First-principles data

We ran r²SCAN with spin–orbit coupling on electrons as charge carriers in TiBa<sub>2</sub>Se<sub>3</sub>S (Immm) (remark: The undoped crystal's own electrons and holes change the coefficient by 10 μV/K or more up to 10¹⁹ per cm³ at 300 K, up to 10²⁰ at 600 K and up to 10²⁰ at 900 K, and the second set's often at heavier doping and lower temperature too. Those values hang on the gap, and on giving electrons and holes the same relaxation time. r2SCAN usually makes a gap too narrow. HSE06 gives these bands a gap of 0.36 eV) and found that its Seebeck coefficient S at T = 600 K and doping concentration 1e+18 cm⁻³ is -29 μV/K, its Seebeck coefficient S at T = 600 K and doping concentration 1e+19 cm⁻³ is -37 μV/K and its Seebeck coefficient S at T = 600 K and doping concentration 1e+20 cm⁻³ is -72 μV/K.

When mobile holes (h⁺) in RhPtCuS<sub>4</sub> (Imma) is calculated with r²SCAN with spin–orbit coupling (remark: The undoped crystal's own electrons and holes change the coefficient by 10 μV/K or more up to 10¹⁹ per cm³ at 600 K and up to 10²⁰ at 900 K, and the second set's often at heavier doping and lower temperature too. Those values, of which some even have their sign reversed, hang on the gap, and on giving electrons and holes the same relaxation time. r2SCAN usually makes a gap too narrow. HSE06 gives these bands a gap of 1.32 eV), the Seebeck coefficient S at T = 600 K and doping concentration 1e+18 cm⁻³ is -90 μV/K, the Seebeck coefficient S at T = 600 K and doping concentration 1e+19 cm⁻³ is 584 μV/K, the Seebeck coefficient S at T = 600 K and doping concentration 1e+20 cm⁻³ is 422 μV/K and the Seebeck coefficient S at T = 600 K and doping concentration 1e+21 cm⁻³ is 224 μV/K.

We ran r²SCAN with spin–orbit coupling on mobile holes (h⁺) in AgCO<sub>2</sub> (disilver oxalate) (P2<sub>1</sub>/c) and found that its Seebeck coefficient S at T = 600 K and doping concentration 1e+18 cm⁻³ is 832 μV/K, its Seebeck coefficient S at T = 600 K and doping concentration 1e+19 cm⁻³ is 633 μV/K, its Seebeck coefficient S at T = 600 K and doping concentration 1e+20 cm⁻³ is 435 μV/K and its Seebeck coefficient S at T = 600 K and doping concentration 1e+21 cm⁻³ is 235 μV/K.

When mobile holes (h⁺) in Sr<sub>2</sub>BaAs<sub>4</sub> (Fdd2) is calculated with HSE06 with spin–orbit coupling, the Seebeck coefficient S at T = 600 K and doping concentration 1e+18 cm⁻³ is 710 μV/K, the Seebeck coefficient S at T = 600 K and doping concentration 1e+19 cm⁻³ is 511 μV/K, the Seebeck coefficient S at T = 600 K and doping concentration 1e+20 cm⁻³ is 314 μV/K and the Seebeck coefficient S at T = 600 K and doping concentration 1e+21 cm⁻³ is 127 μV/K.

We ran r²SCAN with spin–orbit coupling on mobile holes (h⁺) in Sc<sub>2</sub>ZnO<sub>4</sub> spinel and found that its Seebeck coefficient S at T = 600 K and doping concentration 1e+18 cm⁻³ is 783 μV/K, its Seebeck coefficient S at T = 600 K and doping concentration 1e+19 cm⁻³ is 584 μV/K, its Seebeck coefficient S at T = 600 K and doping concentration 1e+20 cm⁻³ is 387 μV/K and its Seebeck coefficient S at T = 600 K and doping concentration 1e+21 cm⁻³ is 194 μV/K.

When mobile holes (h⁺) in GaSc<sub>3</sub>C (Pm-3m) is calculated with r²SCAN with spin–orbit coupling (remark: The undoped crystal's own electrons and holes change the coefficient by 10 μV/K or more up to 10²⁰ per cm³ at 300 K, up to 10²⁰ at 600 K and up to 10²¹ at 900 K, and the second set's often at heavier doping and lower temperature too. Those values, of which some even have their sign reversed, hang on the overlap, and on giving electrons and holes the same relaxation time. r2SCAN can close a real gap. HSE06 gives these bands no gap), the Seebeck coefficient S at T = 600 K and doping concentration 1e+18 cm⁻³ is -21 μV/K, the Seebeck coefficient S at T = 600 K and doping concentration 1e+19 cm⁻³ is -19 μV/K, the Seebeck coefficient S at T = 600 K and doping concentration 1e+20 cm⁻³ is 8 μV/K and the Seebeck coefficient S at T = 600 K and doping concentration 1e+21 cm⁻³ is 97 μV/K.

We ran HSE06 with spin–orbit coupling on electrons in Na2SrMg(PO4)2 (C2/c) and found that its Seebeck coefficient S at T = 600 K and doping concentration 1e+18 cm⁻³ is -486 μV/K, its Seebeck coefficient S at T = 600 K and doping concentration 1e+19 cm⁻³ is -290 μV/K and its Seebeck coefficient S at T = 600 K and doping concentration 1e+20 cm⁻³ is -119 μV/K.

We ran r²SCAN with spin–orbit coupling on mobile holes (h⁺) in Ca<sub>3</sub>AsCl<sub>3</sub> (Pm-3m) and found that its Seebeck coefficient S at T = 600 K and doping concentration 1e+18 cm⁻³ is 566 μV/K, its Seebeck coefficient S at T = 600 K and doping concentration 1e+19 cm⁻³ is 369 μV/K, its Seebeck coefficient S at T = 600 K and doping concentration 1e+20 cm⁻³ is 188 μV/K and its Seebeck coefficient S at T = 600 K and doping concentration 1e+21 cm⁻³ is 80 μV/K.

We ran HSE06 with spin–orbit coupling on electrons in YAg3S3 (R-3) and found that its Seebeck coefficient S at T = 600 K and doping concentration 1e+18 cm⁻³ is -491 μV/K, its Seebeck coefficient S at T = 600 K and doping concentration 1e+19 cm⁻³ is -300 μV/K, its Seebeck coefficient S at T = 600 K and doping concentration 1e+20 cm⁻³ is -156 μV/K and its Seebeck coefficient S at T = 600 K and doping concentration 1e+21 cm⁻³ is -99 μV/K.

We ran r²SCAN with spin–orbit coupling on electrons as charge carriers in SnAlAgSe<sub>4</sub> (I-4) and found that its Seebeck coefficient S at T = 600 K and doping concentration 1e+18 cm⁻³ is -396 μV/K, its Seebeck coefficient S at T = 600 K and doping concentration 1e+19 cm⁻³ is -210 μV/K, its Seebeck coefficient S at T = 600 K and doping concentration 1e+20 cm⁻³ is -101 μV/K and its Seebeck coefficient S at T = 600 K and doping concentration 1e+21 cm⁻³ is -67 μV/K.

When electrons as charge carriers in Mo<sub>2</sub>InCuO<sub>8</sub> (C2/c) is calculated with r²SCAN with spin–orbit coupling (remark: The undoped crystal's own electrons and holes change the coefficient by 10 μV/K or more up to 10¹⁹ per cm³ at 600 K and up to 10²⁰ at 900 K, and the second set's often at heavier doping and lower temperature too. Those values hang on the gap, and on giving electrons and holes the same relaxation time. r2SCAN usually makes a gap too narrow. HSE06 gives these bands a gap of 1.18 eV), the Seebeck coefficient S at T = 600 K and doping concentration 1e+18 cm⁻³ is -234 μV/K, the Seebeck coefficient S at T = 600 K and doping concentration 1e+19 cm⁻³ is -436 μV/K, the Seebeck coefficient S at T = 600 K and doping concentration 1e+20 cm⁻³ is -321 μV/K and the Seebeck coefficient S at T = 600 K and doping concentration 1e+21 cm⁻³ is -132 μV/K.

When electrons in LaCuMgSe3 (P21/m) is calculated with HSE06 with spin–orbit coupling, the Seebeck coefficient S at T = 600 K and doping concentration 1e+18 cm⁻³ is -505 μV/K, the Seebeck coefficient S at T = 600 K and doping concentration 1e+19 cm⁻³ is -309 μV/K, the Seebeck coefficient S at T = 600 K and doping concentration 1e+20 cm⁻³ is -132 μV/K and the Seebeck coefficient S at T = 600 K and doping concentration 1e+21 cm⁻³ is -53 μV/K.

We ran r²SCAN with spin–orbit coupling on mobile holes (h⁺) in Sn<sub>4</sub>Li<sub>5</sub>Na (R3m) (remark: The undoped crystal's own electrons and holes change the coefficient by 10 μV/K or more up to 10²¹ per cm³ at 300 K, up to 10²¹ at 600 K and up to 10²¹ at 900 K, and the second set's often at heavier doping and lower temperature too. Those values, of which some even have their sign reversed, hang on the overlap, and on giving electrons and holes the same relaxation time. r2SCAN can close a real gap. HSE06 gives these bands no gap) and found that its Seebeck coefficient S at T = 600 K and doping concentration 1e+18 cm⁻³ is -20 μV/K, its Seebeck coefficient S at T = 600 K and doping concentration 1e+19 cm⁻³ is -20 μV/K, its Seebeck coefficient S at T = 600 K and doping concentration 1e+20 cm⁻³ is -20 μV/K and its Seebeck coefficient S at T = 600 K and doping concentration 1e+21 cm⁻³ is -17 μV/K.

We ran HSE06 with spin–orbit coupling on mobile holes (h⁺) in Sr<sub>4</sub>N<sub>2</sub>S (Cmcm) and found that its Seebeck coefficient S at T = 600 K and doping concentration 1e+18 cm⁻³ is 650 μV/K, its Seebeck coefficient S at T = 600 K and doping concentration 1e+19 cm⁻³ is 452 μV/K, its Seebeck coefficient S at T = 600 K and doping concentration 1e+20 cm⁻³ is 260 μV/K and its Seebeck coefficient S at T = 600 K and doping concentration 1e+21 cm⁻³ is 108 μV/K.

When electrons as charge carriers in Ag<sub>2</sub>GeS<sub>3</sub> (Cmc2<sub>1</sub>) is calculated with r²SCAN with spin–orbit coupling, the Seebeck coefficient S at T = 600 K and doping concentration 1e+18 cm⁻³ is -374 μV/K, the Seebeck coefficient S at T = 600 K and doping concentration 1e+19 cm⁻³ is -189 μV/K and the Seebeck coefficient S at T = 600 K and doping concentration 1e+20 cm⁻³ is -63 μV/K.

When mobile holes (h⁺) in Ge<sub>3</sub>SeS<sub>2</sub> (P2<sub>1</sub>/m) is calculated with r²SCAN with spin–orbit coupling (remark: The undoped crystal's own electrons and holes change the coefficient by 10 μV/K or more up to 10¹⁸ per cm³ at 600 K and up to 10¹⁹ at 900 K, and the second set's often at heavier doping and lower temperature too. Those values, of which some even have their sign reversed, hang on the gap, and on giving electrons and holes the same relaxation time. r2SCAN usually makes a gap too narrow. HSE06 gives these bands a gap of 0.88 eV), the Seebeck coefficient S at T = 600 K and doping concentration 1e+18 cm⁻³ is 518 μV/K, the Seebeck coefficient S at T = 600 K and doping concentration 1e+19 cm⁻³ is 374 μV/K, the Seebeck coefficient S at T = 600 K and doping concentration 1e+20 cm⁻³ is 187 μV/K and the Seebeck coefficient S at T = 600 K and doping concentration 1e+21 cm⁻³ is 62 μV/K.